| compound | case | method | remark | electron-impact ionization rate coefficient (Maxwellian electrons, kT = 2 eV) [m³/s] | electron-impact ionization rate coefficient (Maxwellian electrons, kT = 3 eV) [m³/s] | electron-impact ionization rate coefficient (Maxwellian electrons, kT = 5 eV) [m³/s] | electron-impact ionization rate coefficient (Maxwellian electrons, kT = 10 eV) [m³/s] |
|---|---|---|---|---|---|---|---|
| gaseous LaMeCl2 | name: dichloro(methyl)lanthanum | binary-encounter-Bethe (BEB) theory on G0W0 levels//ωB97X-D3(BJ) | not checked against measurements | 5.9e-16 | 4.6e-15 | 2.8e-14 | 1.3e-13 |
| gaseous Fe(C2Me2)(CO)3 | name: (2-butyne)tricarbonyliron | binary-encounter-Bethe (BEB) theory on G0W0 levels//ωB97X-D3(BJ) | not checked against measurements | 6.6e-16 | 4.5e-15 | 2.7e-14 | 1.4e-13 |
| gaseous Al(OiPr)3 | name: triisopropoxoaluminium | binary-encounter-Bethe (BEB) theory on G0W0 levels//ωB97X-D3(BJ) | not checked against measurements | 5.5e-16 | 5.3e-15 | 3.9e-14 | 2.2e-13 |
| gaseous HfCl3(OiPr) | name: trichloro(isopropoxo)hafnium | binary-encounter-Bethe (BEB) theory on G0W0 levels//ωB97X-D3(BJ) | not checked against measurements | 3.6e-16 | 3.8e-15 | 2.9e-14 | 1.6e-13 |